Compound; Method; Incompressibility [GPa]
monoclinic AlNbO4; r2SCAN+rVV10; 196